Within SCAN+rVV10, Ni3Si (Pm-3m) is found to have a DOS near E_F (about ±0.4 eV) of 0.587 states/eV per atom.
Within r2SCAN, InGaAsSb (P222_1) is found to have an optical reflectance for 589 nm light of 35.88 %, an index of refraction at 589 nm of 3.665, an absorption index k at 589 nm of 1.049 and an absorption index k at 193 nm of 2.386.
Within HSE06+D3, a freestanding sheet of Te2As2S (bilayer, parallel stacking, Te over As) is found to have a calculated E_g (direct) of 1.319 eV and a bilayer binding energy of 0.246 J m-2.
ZrTiNb4Cd2 (Pmmm) (superlattice with 2/2 periodicity) was studied in PBEsol, where its ΔH_f equals 0.09 eV/atom.
PdCu3 (I4/mmm) was studied in PBEsol, where its DOS near E_F (about ±0.4 eV) equals 0.340 states/eV per atom.
Within PBEsol+D3(BJ), Ba2CuAs (Fm-3m) is found to have a calculated band gap of 0.21 eV.
Within evGW0@PBEsol, BeCd2SSe2 (Imm2) is found to have a calculated band gap of 2.01 eV.
MoWB (P4/mbm) (superlattice with 1/1 periodicity) was studied in r2SCAN+SOC, where its mean atomic volume equals 12.2 Å^3/atom.
Within r2SCAN, MgZrO3 (R3c) (remark: doubtful) is found to have a conduction-band effective mass of 1.75 mₑ.
Within r2SCAN, Ga2AlBP3Sb (P3m1) (1 + 1 superlattice) is found to have a ρ_calc of 4.060 g cm⁻³, a mean distance to the closest neighbouring atom of 2.315 Å, an a-axis lattice constant of 3.807 Å, a unit-cell parameter c of 12.77 Å, a mean bond length at the Al site for 4-fold coordination of 2.351 Å and a mean bond length at the B site for 4-fold coordination of 2.274 Å.
cubic CaSiO3 perovskite (Pm-3m) was studied in PBEsol, where its hole effective mass (harmonic mean over directions) equals 0.858 mₑ.
Within r2SCAN, NiPtAuZn (P4/mmm) (1 + 1 superlattice) is found to have a ΔH_f of -0.24 eV/atom.